{"compound": "tetragonal LaZn₂Si₂", "space_group": "P4/mmm", "method": "DFT (r2SCAN)", "unscreened free-carrier plasma energy ħω_p [eV]": 5.14, "lowest of the three principal unscreened plasma energies [eV]": 4.97, "lowest plasmon energy ħω_pl [eV]": 14.39, "LSPR quality factor −ε′/ε″ (λ = 633 nm)": 0.03, "solar absorptance α_s (opaque) [%]": 40, "T_lum (film thickness 10 nm) [%]": 19}
{"compound": "tetragonal ThV₂Si₂C", "space_group": "P4/mmm", "method": "DFT (r2SCAN)", "unscreened free-carrier plasma energy ħω_p [eV]": 2.79, "lowest of the three principal unscreened plasma energies [eV]": 1.97, "lowest plasmon energy ħω_pl [eV]": 16.92, "solar absorptance α_s (opaque) [%]": 47, "T_lum (film thickness 10 nm) [%]": 29, "width of the energy range where the principal components of Re ε differ in sign [eV]": 0.00}
{"compound": "orthorhombic ScHf₃", "space_group": "Imm2", "method": "DFT (r2SCAN)", "unscreened free-carrier plasma energy ħω_p [eV]": 3.21, "lowest of the three principal unscreened plasma energies [eV]": 2.67, "lowest plasmon energy ħω_pl [eV]": 8.79, "solar absorptance α_s (opaque) [%]": 44, "T_lum (film thickness 10 nm) [%]": 19, "width of the energy range where the principal components of Re ε differ in sign [eV]": 0.00}
{"compound": "Ca2NiCu", "space_group": "P21/m", "method": "DFT (r2SCAN)", "unscreened free-carrier plasma energy ħω_p [eV]": 3.77, "lowest of the three principal unscreened plasma energies [eV]": 2.61, "lowest plasmon energy ħω_pl [eV]": 7.34, "LSPR quality factor −ε′/ε″ (λ = 633 nm)": 0.27, "solar absorptance α_s (opaque) [%]": 41, "T_lum (film thickness 10 nm) [%]": 33}
{"compound": "orthorhombic Ti₅Ir₆Zn", "space_group": "Immm", "method": "DFT (r2SCAN)", "unscreened free-carrier plasma energy ħω_p [eV]": 4.22, "lowest of the three principal unscreened plasma energies [eV]": 2.78, "lowest plasmon energy ħω_pl [eV]": 13.48, "solar absorptance α_s (opaque) [%]": 43, "T_lum (film thickness 10 nm) [%]": 15, "width of the energy range where the principal components of Re ε differ in sign [eV]": 0.00}
{"compound": "orthorhombic TaNb₅W₆", "space_group": "Immm", "method": "DFT (r2SCAN)", "unscreened free-carrier plasma energy ħω_p [eV]": 7.83, "lowest of the three principal unscreened plasma energies [eV]": 7.59, "lowest plasmon energy ħω_pl [eV]": 14.60, "LSPR quality factor −ε′/ε″ (λ = 633 nm)": 0.26, "solar absorptance α_s (opaque) [%]": 33, "T_lum (film thickness 10 nm) [%]": 23}
{"compound": "tetragonal Y₃Rh₂Pt", "space_group": "P4/mmm", "method": "DFT (r2SCAN)", "unscreened free-carrier plasma energy ħω_p [eV]": 5.05, "lowest of the three principal unscreened plasma energies [eV]": 4.60, "lowest plasmon energy ħω_pl [eV]": 11.54, "LSPR quality factor −ε′/ε″ (λ = 633 nm)": 0.59, "solar absorptance α_s (opaque) [%]": 38, "T_lum (film thickness 10 nm) [%]": 45}
{"compound": "NaCl-type GaTe", "method": "DFT (r2SCAN)", "unscreened free-carrier plasma energy ħω_p [eV]": 7.61, "lowest plasmon energy ħω_pl [eV]": 1.56, "onset of interband transitions [eV]": 1.38, "width Δ(ħω) of the transparency band above the plasmon [eV]": 0.00, "solar absorptance α_s (opaque) [%]": 34, "T_lum (film thickness 10 nm) [%]": 14}
{"compound": "tetragonal Ta₃W₂", "space_group": "I4/mmm", "method": "DFT (r2SCAN)", "unscreened free-carrier plasma energy ħω_p [eV]": 7.10, "lowest of the three principal unscreened plasma energies [eV]": 6.06, "lowest plasmon energy ħω_pl [eV]": 23.89, "solar absorptance α_s (opaque) [%]": 36, "T_lum (film thickness 10 nm) [%]": 22, "width of the energy range where the principal components of Re ε differ in sign [eV]": 0.00}
{"compound": "hexagonal CePt₅", "space_group": "P6/mmm", "method": "DFT (r2SCAN)", "unscreened free-carrier plasma energy ħω_p [eV]": 4.30, "lowest of the three principal unscreened plasma energies [eV]": 3.58, "LSPR quality factor −ε′/ε″ (λ = 633 nm)": 0.28, "solar absorptance α_s (opaque) [%]": 34, "T_lum (film thickness 10 nm) [%]": 17, "mean ε2 over 800–2500 nm (interband only, no Drude term)": 44}
{"compound": "MnCuSb2", "space_group": "P-3m1", "method": "DFT (r2SCAN)", "unscreened free-carrier plasma energy ħω_p [eV]": 4.75, "lowest of the three principal unscreened plasma energies [eV]": 4.22, "lowest plasmon energy ħω_pl [eV]": 15.77, "LSPR quality factor −ε′/ε″ (λ = 633 nm)": 0.51, "solar absorptance α_s (opaque) [%]": 33, "T_lum (film thickness 10 nm) [%]": 19}
{"compound": "CrCoAs2", "space_group": "P-3m1", "method": "DFT (r2SCAN)", "unscreened free-carrier plasma energy ħω_p [eV]": 4.70, "lowest of the three principal unscreened plasma energies [eV]": 4.20, "lowest plasmon energy ħω_pl [eV]": 19.94, "solar absorptance α_s (opaque) [%]": 49, "T_lum (film thickness 10 nm) [%]": 32, "width of the energy range where the principal components of Re ε differ in sign [eV]": 0.00}
{"compound": "tetragonal ZrFe₄Zn₈", "space_group": "I4/mmm", "method": "DFT (r2SCAN)", "unscreened free-carrier plasma energy ħω_p [eV]": 2.98, "lowest plasmon energy ħω_pl [eV]": 14.15, "solar absorptance α_s (opaque) [%]": 43, "T_lum (film thickness 10 nm) [%]": 22, "width of the energy range where the principal components of Re ε differ in sign [eV]": 0.00, "mean ε2 over 800–2500 nm (interband only, no Drude term)": 36}
{"compound": "orthorhombic MgAgSb", "space_group": "Pnma", "method": "DFT (r2SCAN)", "unscreened free-carrier plasma energy ħω_p [eV]": 1.83, "lowest of the three principal unscreened plasma energies [eV]": 1.51, "lowest plasmon energy ħω_pl [eV]": 13.48, "onset of interband transitions [eV]": 0.30, "solar absorptance α_s (opaque) [%]": 53, "T_lum (film thickness 10 nm) [%]": 15}
{"compound": "Mg12IrIn6", "space_group": "R-3", "method": "DFT (r2SCAN)", "unscreened free-carrier plasma energy ħω_p [eV]": 3.97, "lowest of the three principal unscreened plasma energies [eV]": 3.85, "lowest plasmon energy ħω_pl [eV]": 11.90, "LSPR quality factor −ε′/ε″ (λ = 633 nm)": 1.0, "solar absorptance α_s (opaque) [%]": 21, "T_lum (film thickness 10 nm) [%]": 17}
{"compound": "Nb5Al3", "space_group": "I4/mcm", "method": "DFT (r2SCAN)", "unscreened free-carrier plasma energy ħω_p [eV]": 2.77, "lowest of the three principal unscreened plasma energies [eV]": 2.19, "lowest plasmon energy ħω_pl [eV]": 19.03, "solar absorptance α_s (opaque) [%]": 41, "T_lum (film thickness 10 nm) [%]": 18, "width of the energy range where the principal components of Re ε differ in sign [eV]": 0.00}
{"compound": "orthorhombic La₃Cu₂Au₃", "space_group": "Cmcm", "method": "DFT (r2SCAN)", "unscreened free-carrier plasma energy ħω_p [eV]": 3.01, "lowest of the three principal unscreened plasma energies [eV]": 2.48, "lowest plasmon energy ħω_pl [eV]": 11.65, "LSPR quality factor −ε′/ε″ (λ = 633 nm)": 0.68, "solar absorptance α_s (opaque) [%]": 37, "T_lum (film thickness 10 nm) [%]": 40}
{"compound": "tetragonal Zr₂TiPd", "space_group": "P4/mmm", "method": "DFT (r2SCAN)", "unscreened free-carrier plasma energy ħω_p [eV]": 3.06, "lowest of the three principal unscreened plasma energies [eV]": 2.94, "lowest plasmon energy ħω_pl [eV]": 12.01, "LSPR quality factor −ε′/ε″ (λ = 633 nm)": 0.34, "solar absorptance α_s (opaque) [%]": 39, "T_lum (film thickness 10 nm) [%]": 25}
{"compound": "hexagonal Ti₃MnRh₂Al₃", "space_group": "P6̄2m", "method": "DFT (r2SCAN)", "unscreened free-carrier plasma energy ħω_p [eV]": 2.64, "lowest of the three principal unscreened plasma energies [eV]": 2.39, "lowest plasmon energy ħω_pl [eV]": 16.60, "solar absorptance α_s (opaque) [%]": 46, "T_lum (film thickness 10 nm) [%]": 15, "width of the energy range where the principal components of Re ε differ in sign [eV]": 0.00}
{"compound": "monoclinic VTcSe₄", "space_group": "Cm", "method": "r²SCAN+rVV10", "unscreened free-carrier plasma energy ħω_p [eV]": 1.14, "lowest of the three principal unscreened plasma energies [eV]": 0.56, "lowest plasmon energy ħω_pl [eV]": 7.40, "solar absorptance α_s (opaque) [%]": 60, "T_lum (film thickness 10 nm) [%]": 34, "width of the energy range where the principal components of Re ε differ in sign [eV]": 0.00}
{"compound": "orthorhombic MgPd₃Ga", "space_group": "Cmcm", "method": "DFT (r2SCAN)", "unscreened free-carrier plasma energy ħω_p [eV]": 5.97, "lowest of the three principal unscreened plasma energies [eV]": 5.62, "LSPR quality factor −ε′/ε″ (λ = 633 nm)": 0.96, "solar absorptance α_s (opaque) [%]": 31, "T_lum (film thickness 10 nm) [%]": 43, "width of the energy range where the principal components of Re ε differ in sign [eV]": 0.00}
{"compound": "MgCu2-type ZrFe₂", "method": "DFT (r2SCAN)", "unscreened free-carrier plasma energy ħω_p [eV]": 3.79, "lowest plasmon energy ħω_pl [eV]": 17.38, "LSPR quality factor −ε′/ε″ (λ = 633 nm)": 0.06, "solar absorptance α_s (opaque) [%]": 41, "T_lum (film thickness 10 nm) [%]": 17, "mean ε2 over 800–2500 nm (interband only, no Drude term)": 34}
{"compound": "hexagonal LaPt₃Au₂", "space_group": "P6/mmm", "method": "DFT (r2SCAN)", "unscreened free-carrier plasma energy ħω_p [eV]": 4.35, "lowest of the three principal unscreened plasma energies [eV]": 3.83, "lowest plasmon energy ħω_pl [eV]": 9.16, "LSPR quality factor −ε′/ε″ (λ = 633 nm)": 0.14, "solar absorptance α_s (opaque) [%]": 40, "T_lum (film thickness 10 nm) [%]": 24}
{"compound": "tetragonal YRu₂Zn₂B", "space_group": "P4/mmm", "method": "DFT (r2SCAN)", "unscreened free-carrier plasma energy ħω_p [eV]": 3.71, "lowest of the three principal unscreened plasma energies [eV]": 3.53, "lowest plasmon energy ħω_pl [eV]": 4.92, "width Δ(ħω) of the transparency band above the plasmon [eV]": 0.00, "solar absorptance α_s (opaque) [%]": 48, "T_lum (film thickness 10 nm) [%]": 28}
{"compound": "orthorhombic Y₅NbRu₆", "space_group": "Immm", "method": "DFT (r2SCAN)", "unscreened free-carrier plasma energy ħω_p [eV]": 5.40, "lowest of the three principal unscreened plasma energies [eV]": 5.14, "lowest plasmon energy ħω_pl [eV]": 11.67, "solar absorptance α_s (opaque) [%]": 43, "T_lum (film thickness 10 nm) [%]": 29, "width of the energy range where the principal components of Re ε differ in sign [eV]": 0.00}
{"compound": "orthorhombic Ta₃Ru", "space_group": "Cmcm", "method": "DFT (r2SCAN)", "unscreened free-carrier plasma energy ħω_p [eV]": 4.88, "lowest of the three principal unscreened plasma energies [eV]": 4.29, "lowest plasmon energy ħω_pl [eV]": 15.58, "LSPR quality factor −ε′/ε″ (λ = 633 nm)": 0.17, "solar absorptance α_s (opaque) [%]": 34, "T_lum (film thickness 10 nm) [%]": 14}
{"compound": "cubic AuBi", "space_group": "Fm3̄m", "method": "r²SCAN+rVV10", "unscreened free-carrier plasma energy ħω_p [eV]": 9.68, "lowest plasmon energy ħω_pl [eV]": 9.36, "LSPR quality factor −ε′/ε″ (λ = 633 nm)": 0.89, "solar absorptance α_s (opaque) [%]": 17, "T_lum (film thickness 10 nm) [%]": 14, "mean ε2 over 800–2500 nm (interband only, no Drude term)": 22}
{"compound": "ZnGaCr4S8", "space_group": "F-43m", "method": "DFT (r2SCAN)", "unscreened free-carrier plasma energy ħω_p [eV]": 2.30, "lowest plasmon energy ħω_pl [eV]": 20.26, "solar absorptance α_s (opaque) [%]": 74, "T_lum (film thickness 10 nm) [%]": 58, "mean ε2 over 800–2500 nm (interband only, no Drude term)": 2.0}
{"compound": "orthorhombic TmNiB₄", "space_group": "Pbam", "method": "DFT (r2SCAN)", "unscreened free-carrier plasma energy ħω_p [eV]": 3.31, "lowest of the three principal unscreened plasma energies [eV]": 2.31, "lowest plasmon energy ħω_pl [eV]": 20.41, "solar absorptance α_s (opaque) [%]": 52, "T_lum (film thickness 10 nm) [%]": 38, "width of the energy range where the principal components of Re ε differ in sign [eV]": 0.00}
{"compound": "orthorhombic KGa", "space_group": "Pnma", "method": "DFT (r2SCAN)", "unscreened free-carrier plasma energy ħω_p [eV]": 2.33, "lowest of the three principal unscreened plasma energies [eV]": 0.70, "lowest plasmon energy ħω_pl [eV]": 1.52, "width Δ(ħω) of the transparency band above the plasmon [eV]": 0.00, "solar absorptance α_s (opaque) [%]": 61, "T_lum (film thickness 10 nm) [%]": 37}
{"compound": "orthorhombic Pd₅Cu₆Au", "space_group": "Immm", "method": "DFT (r2SCAN)", "unscreened free-carrier plasma energy ħω_p [eV]": 5.86, "LSPR quality factor −ε′/ε″ (λ = 633 nm)": 0.51, "solar absorptance α_s (opaque) [%]": 35, "T_lum (film thickness 10 nm) [%]": 27, "width of the energy range where the principal components of Re ε differ in sign [eV]": 0.00, "mean ε2 over 800–2500 nm (interband only, no Drude term)": 27}
{"compound": "cubic LaAgAuIn", "space_group": "F4̄3m", "method": "DFT (r2SCAN)", "unscreened free-carrier plasma energy ħω_p [eV]": 4.48, "lowest plasmon energy ħω_pl [eV]": 11.82, "LSPR quality factor −ε′/ε″ (λ = 633 nm)": 0.99, "solar absorptance α_s (opaque) [%]": 35, "T_lum (film thickness 10 nm) [%]": 45, "mean ε2 over 800–2500 nm (interband only, no Drude term)": 52}